1. TaSi2 (space group P6222), interstitial P, most stable site, P next to 4 Si and 4 Ta: r2SCAN meta-GGA shortest phosphorus-silicon distance 2.22 Å, shortest phosphorus-tantalum distance 2.65 Å, shortest distance from P to any Si site of the undistorted host lattice 1.71 Å